{"compound": "Ba₂LaBiO₆", "space_group": "R3̄", "method": "TM", "remark": "doubtful", "hole mass (harmonic mean over directions) [m_e]": 1.543}
{"compound": "PbMg₃SSe₃", "space_group": "Pmm2", "method": "LDA", "remark": "doubtful", "hole mass (harmonic mean over directions) [m_e]": 0.529}
{"compound": "LiCdSeCl", "space_group": "R3m", "method": "TASK", "remark": "doubtful", "hole mass (harmonic mean over directions) [m_e]": 0.453}
{"compound": "Zn3AsI3", "space_group": "Pm", "method": "r2SCAN", "hole mass (harmonic mean over directions) [m_e]": 0.345}
{"compound": "NiC2N2Se2", "space_group": "C2/m", "method": "rVV10", "remark": "doubtful: the gap is so narrow that the bands may be inverted", "hole mass (harmonic mean over directions) [m_e]": 0.642}
{"compound": "CrAlSe₃", "space_group": "Cmc2₁", "method": "r2SCAN", "hole mass (harmonic mean over directions) [m_e]": 0.725, "largest spin moment on one atom [μB]": 3.056}
{"compound": "CsAuO₂", "space_group": "C2/m", "method": "r2SCAN", "hole mass (harmonic mean over directions) [m_e]": 1.408}
{"compound": "Cs₂MgPbSe₄", "space_group": "I4̄2m", "method": "LDA+SOC", "hole mass (harmonic mean over directions) [m_e]": 0.439}
{"compound": "CaAgPO₄", "space_group": "I4̄", "method": "r2SCAN", "hole mass (harmonic mean over directions) [m_e]": 4.765, "shear modulus (Hill average) [GPa]": 6.66, "Young's modulus (Hill average) [GPa]": 19.28, "elastic constant C11 [GPa]": 85.58, "elastic constant C12 [GPa]": 60.31}
{"compound": "GaAl₄P₄N", "space_group": "P1", "method": "LMBJ", "hole mass (harmonic mean over directions) [m_e]": 0.547}
{"compound": "Al₃InO₄Cl₄", "space_group": "Fmm2", "method": "HLE17", "remark": "doubtful", "hole mass (harmonic mean over directions) [m_e]": 3.253}
{"compound": "BeZn₃S₄", "space_group": "P4̄3m", "method": "GLLB-SC", "hole mass (harmonic mean over directions) [m_e]": 0.492}